When AgAlMg2Se4 [I-42m, no. 121] is calculated with GW (G0W0@r2SCAN), the calculated electronic band gap is 3.44 eV.

When F2Fe2Li3O8P2 [P-1, no. 2] is calculated with r2SCAN+U, the calculated electronic band gap is 0.72 eV.